formula	space group	case	functional	remark	result
a-SiO2 with OH coverage of 4.1 nm⁻²	-	C atom (in C3H9OSi; bonded to 3 H and Si) of the adsorbed product of the step O-H* + SiHMe(OEt)2 → O-SiHMe(OEt)* + EtOH, adsorbed at a surface density of 0.69 × 10¹⁴ per cm²	r²SCAN+rVV10	one small patch, and a learned potential made the glass; the surface is metastable, as it has a lower form; the product may have lower forms	r(C-H) 1.09 Å; r(C-Si) 1.84 Å; vertical position with respect to the top non-H surface atom prior to adsorption 1.7 Å
cristobalite-like GeSe2	I-42d	Er on Ge's site	r²SCAN+rVV10	-	erbium Bader net charge at a total defect charge of +1 1.86 e; erbium Bader net charge at a total defect charge of -1 1.82 e
(111) face of bare iridium	-	ordered monolayer of the sulfonic acid C6H6O3S (R-SO3H → RSO3* + ½ H2, R = phenyl), 2-molecule cell, 5.24 molecules/nm²	rev-vdW-DF2	this kind of calculation missed its lab check; such tilts were far too large	average tail tilt angle from the surface normal 0.5 deg
Langmuir–Hinshelwood step Al(CH3)(a) + H(a) → Al(a) + CH4(a) on the (111) face of Pt	-	-	rev-vdW-DF2	this method missed its lab check	E_a relative to separately adsorbed reactants 1.47 eV
thermal ALD of Mo on Mo(110) using Mo(CO)6 and (CH3)2NNH2	-	doses: 10 Pa for 2 s then 100 Pa for 10 s, with 5 s purges	a mean-field microkinetic model on r²SCAN+rVV10//rev-vdW-DF2 (worse than guessing on published processes)	this model missed its lab check; the model has no sink for the precursor's carbon, so any that stays limits growth; saturation is unsure, as dense layers rebuild the surface; unlimited, CVD-like growth from an endless supply of gas, with solid C favoured; not yet steady	net number of Mo atoms deposited per unit area per cycle at 200 °C 1.1 atoms/nm²; net number of Mo atoms deposited per unit area per cycle at 400 °C 4200 atoms/nm²
reaction HfCp(NH)Cl2* → Hf(HCl)CpNCl* on Hf/N-terminated HfN(100)	-	-	harmonic transition-state theory on RPBE//rev-vdW-DF2	no saddle, and the path may rise further	log10 of the forward rate coefficient in s⁻¹ at 200 °C -18.6; log10 of the forward rate coefficient in s⁻¹ at 300 °C -13.0; log10 of the forward rate coefficient in s⁻¹ at 400 °C -9.0; log10 k_r (s⁻¹) for the reverse reaction at 300 °C 13.1
the reactant complex of the gas-phase ligand exchange SnH2Cl2 + BH3 → SnH3Cl + BH2Cl	-	singlet	ωB97X-D3(BJ)	-	boron–chlorine distance for the bond that the reaction forms 3.75 Å; bond order (Mayer) of the B–Cl bond formed on going from reactants to products 0.00
rutile TiO2 with 1 Mg for Ti and 1 W for Ti in 16 formula units	-	lowest arrangement found, stress-free, space group Fmm2, the ideal rutile cell's axes a ≤ b	r²SCAN+rVV10	not checked against measurements; functionals disagree on how polar it is; undoped rutile TiO2 comes out much too soft; includes local shifts around the defects	mean Ti polar displacement ⟨u_a⟩ 0.000 Å; site-averaged Ti polar displacement δ_b 0.000 Å; average polar displacement of Ti along c 0.002 Å
amorphous In-Zn oxide (In:Zn = 1:1)	-	Zn atom (bonded to 4 O; 2.62 Å from the defect) at interstitial H (charge -1; as a hydroxyl; nearest metals Zn at 2.5 Å, Zn at 2.6 Å, Zn at 2.7 Å, In at 2.9 Å and Zn at 3.2 Å)	LAK on r²SCAN geometries	such values missed their lab check; a learned potential made the glass; it may ionize in a larger cell; metals trap two of the electrons, and in HSE06 such forms are almost never as stable as charge +1	electric quadrupole interaction constant C_Q(⁶⁷Zn) 16.1 MHz
the aqueous cleavage of the Ge-Si bond of GeH2(SiH3)-SiH3 (a cluster model of SiGe) by water	-	2 further explicit waters, in pure water, direct path with no adduct	r²SCAN-D4/SMD//B3LYP-D4	this method missed its lab check; the change with temperature is unreliable; ωB97M-V's barriers for Ge and SiGe are far above those from measured etch rates	log10 of the reaction rate per bond in 1/s from the Eyring equation for pure water at 80 °C -18.2; log10 of the reaction rate per bond in 1/s from the Eyring equation for pure water at 160 °C -13.9
silylation channel of the gas-phase W(CH3)6 + SiH4 reaction leading to W(SiH3)(CH3)5 + CH4	-	-	PBE0-D3(BJ)//ωB97X-D3(BJ)	not checked against measurements	enthalpy of reaction at 298 K -70.2 kJ mol⁻¹
zinc blende ZnS	No. 216	N substituting for S	DD-RSH-CAM	-	N–S nearest-neighbour bond length for charge +2 1.68 Å; off-center distance of the N dopant, charge state +2 1.13 Å; N–Zn nearest-neighbour bond length for charge 0 2.01 Å; off-center distance of the N dopant, charge state 0 0.11 Å; N–Zn nearest-neighbour bond length for charge -1 1.96 Å; off-center distance of the N dopant, charge state -1 0.00 Å
near-interface V_Si at SiO2/4H-SiC(11-20)	-	4-fold C-coordinated site in 4H-SiC, 3.8 Å away from interface 1	HSE06 hybrid DFT	one site in one model; the defect moves or rebonds away from this site	spin-only total magnetic moment of the supercell, charge state +1 1 μ_B; closest C–C distance across the vacancy at charge +1 1.56 Å; max. Hirshfeld spin per atom (C, q = +1) 0.46 μ_B
interstitial H near the interface of SiO2 on relaxed Si0.25Ge0.75(001)	-	0.6 Å into the Si0.25Ge0.75 from interface 2, bonded to 2 Si at charge +1, bonded to 1 Si at charge -1, Fermi level at the VBM of Si0.25Ge0.75, against H2 molecules	HSE06 hybrid DFT	one site in one model; not checked against measurements	E^f (q = +1) 0.90 eV
antiferrodistortive SrTiO3	-	vanadium substituting for Ti, charge +1, atom: Ti with 6 O at 1.85 to 2.15 Å, 3.9 Å from the defect	r2SCAN meta-GGA	-	Ti Bader charge q (ground state) 2.28 e; Ti Bader charge variation ΔQ with respect to the perfect lattice -0.01 e
zinc blende CdTe	No. 216	pair made of In substituting for Cd and Ag substituting for Cd, charge 0, atom: In with 4 Te at 2.80 to 2.84 Å, part of the defect	r2SCAN meta-GGA	-	In Bader charge q (ground state) 0.82 e